First-principles data

Y-Sn compound Y5Sn3 [I4/mcm], (101)-oriented surface, 10.8 Å film / HSE / density of states within about 0.2 eV of the Fermi energy: 0.645 states/eV per atom
Mn2AlSi [P4/mmm], (110) surface, 4.1 Å film / r²SCAN / density of states within about 0.2 eV of the Fermi energy: 0.668 states/eV per atom / DOS spin polarization near E_F: -42.34 % / highest spin magnetic moment among all atomic sites: 3.425 μB
Sc5Si2Te2, (001) film, about 11 Å thick (on the ordered crystal's own axes), with Y for the outermost Sc / r²SCAN / density of states within about 0.2 eV of the Fermi energy: 0.869 states/eV per atom
Ag2CuInSe4 (silver copper indium selenide) [I-42m], (100)-oriented surface, 14.2 Å film / r²SCAN / density of states within about 0.2 eV of the Fermi energy: 0.488 states/eV per atom
AuSn3Sb (gold tin antimonide) [P2_1/c], (001)-oriented surface, 17.8 Å film / HSE (remark: doubtful) / density of states within about 0.2 eV of the Fermi energy: 0.372 states/eV per atom
Fe-Ir compound Fe4Ir, (110) thin film, about 9 Å thick ({310} on the underlying cubic axes), with Mn for the outermost Fe / HSE / density of states within about 0.2 eV of the Fermi energy: 0.359 states/eV per atom / DOS spin polarization near E_F: -37.60 % / highest spin magnetic moment among all atomic sites: 4.187 μB
NbSn2 [I4/mcm] / SCAN+rVV10 / density of states within about 0.2 eV of the Fermi energy: 0.571 states/eV per atom
Pd-Au-Cu compound Pd2AuCu3 [P4/mmm], (110)-oriented surface, 8.6 Å film / r²SCAN / density of states within about 0.2 eV of the Fermi energy: 0.274 states/eV per atom
Sc-Zr compound ScZr8 [P6/mmm] / HSE / density of states within about 0.2 eV of the Fermi energy: 0.436 states/eV per atom
Ti-Nb-Ru compound TiNbRu2 [P4/mmm], (110)-oriented surface, 4.3 Å film / GAM (remark: doubtful) / density of states within about 0.2 eV of the Fermi energy: 0.885 states/eV per atom
Ir-Pt compound Ir4Pt5 [I4/mmm], (100)-oriented surface, 8.2 Å film / v2-sregTM / density of states within about 0.2 eV of the Fermi energy: 1.526 states/eV per atom
PrRuSi2 [P21/m] / PBEsol+SOC / density of states within about 0.2 eV of the Fermi energy: 2.068 states/eV per atom / highest spin magnetic moment among all atomic sites: 1.814 μB / maximum absolute site-resolved orbital moment m_orb: 1.651 μB